1. tetragonal rutile SnO₂, Fᵢ defect: DD-RSH-CAM (remark: the guest may have taken a host atom's site; this charge state isn't settled) shortest F–Sn separation, defect charge +2 2.12 Å